DFT results

amorphous Sc0.6Ti0.4O1.24N0.31/4H-SiC insulator-semiconductor interface; r²SCAN with hybrid band edges (remark: a learned potential made the glass); valence band discontinuity (barrier for holes from 4H-SiC into Sc0.6Ti0.4O1.24N0.31): 1.25 eV
Pnma IrSi(101) on Pnma BiF3(010); r²SCAN+rVV10 with HSE06 band edges (remark: this method failed a lab check: a barrier's change between two metals on one substrate); barrier height Φ_Bp: 4.41 eV
C (0001) (P63/mmc) contact to Bi2Se3 (0001) (R-3m); r²SCAN+rVV10 with HSE06 band edges (remark: this method failed a lab check: a barrier's change between two metals on one substrate); barrier height Φ_Bp: 0.928 eV
amorphous AlLaO3/GaN insulator-semiconductor interface; r²SCAN with hybrid band edges (remark: a learned potential made the glass); valence band discontinuity (barrier for holes from GaN into AlLaO3): 0.904 eV
amorphous Zr0.7Al0.3O1.85/GaN insulator-semiconductor interface; r²SCAN with hybrid band edges (remark: a learned potential made the glass); valence band discontinuity (barrier for holes from GaN into Zr0.7Al0.3O1.85): 1.38 eV
Ba3Ti on amorphous HfO2; r²SCAN with HSE06 band edges (remark: a learned potential made the glass; doubtful); barrier height Φ_Bp: 4.61 eV
AlZr on amorphous Al2O3; r²SCAN with HSE06 band edges (remark: a learned potential made the glass; doubtful); barrier height Φ_Bp: 4.64 eV
FeGa on amorphous HfO2; r²SCAN with HSE06 band edges (remark: a learned potential made the glass; doubtful); barrier height Φ_Bp: 3.89 eV
amorphous Al0.9B0.1O1.5/GaN insulator-semiconductor interface; r²SCAN with hybrid band edges (remark: a learned potential made the glass); valence band discontinuity (barrier for holes from GaN into Al0.9B0.1O1.5): 1.57 eV
Hf on amorphous HfO2; r²SCAN with HSE06 band edges (remark: a learned potential made the glass; doubtful); barrier height Φ_Bp: 4.42 eV
Bi3Cu on amorphous ZrO2; r²SCAN with HSE06 band edges (remark: a learned potential made the glass; doubtful); barrier height Φ_Bp: 3.54 eV
NiPd on amorphous ZrO2; r²SCAN with HSE06 band edges (remark: a learned potential made the glass; doubtful); barrier height Φ_Bp: 3.29 eV
Rh3Nb on amorphous SiO2; r²SCAN with HSE06 band edges (remark: a learned potential made the glass; doubtful); barrier height Φ_Bp: 4.92 eV
Al3Zr on amorphous HfO2; r²SCAN with HSE06 band edges (remark: a learned potential made the glass; doubtful); barrier height Φ_Bp: 4.42 eV
Cr3Ca on amorphous ZrO2; r²SCAN with HSE06 band edges (remark: a learned potential made the glass; doubtful); barrier height Φ_Bp: 4.36 eV
ScTi on amorphous Al2O3; r²SCAN with HSE06 band edges (remark: a learned potential made the glass; doubtful); barrier height Φ_Bp: 4.83 eV
Pt3W on amorphous SiO2; r²SCAN with HSE06 band edges (remark: a learned potential made the glass; doubtful); barrier height Φ_Bp: 4.39 eV
WZr on amorphous HfSiO4; r²SCAN with HSE06 band edges (remark: a learned potential made the glass; doubtful); barrier height Φ_Bp: 4.87 eV
Bi3Zr on amorphous Al2O3; r²SCAN with HSE06 band edges (remark: a learned potential made the glass; doubtful); barrier height Φ_Bp: 4.20 eV
Hf3Nb on amorphous Al2O3; r²SCAN with HSE06 band edges (remark: a learned potential made the glass; doubtful); barrier height Φ_Bp: 4.71 eV
BiTa on amorphous HfO2; r²SCAN with HSE06 band edges (remark: a learned potential made the glass; doubtful); barrier height Φ_Bp: 3.64 eV
Lu on amorphous ZrO2; r²SCAN with HSE06 band edges (remark: a learned potential made the glass; doubtful); barrier height Φ_Bp: 4.28 eV
YH2 (111) (Fm-3m) contact to Bi2GeTe4 (0001) (R-3m); r²SCAN+rVV10 with HSE06 band edges (remark: this method failed a lab check: a barrier's change between two metals on one substrate); barrier height Φ_Bp: 0.281 eV
Bi3Cu on amorphous HfO2; r²SCAN with HSE06 band edges (remark: a learned potential made the glass; doubtful); barrier height Φ_Bp: 3.40 eV